Calculated properties

crystal & symmetry & method & calculated blueshift of the absorption onset from the bandgap [eV] & lowest photon energy with direct absorption coefficient α_dir ≥ 10 μm⁻¹ [eV] & coefficient of direct absorption for 589 nm light [per μm] & ideal solar cell efficiency for a 0.5 μm thick absorber with direct absorption only [%] \\
\hline
CsCuVCl6 & C2 & r2SCAN+U+rVV10 shifted to the HSE06 gap & 0.08 & 4.05 & 0.00 & 8.8 \\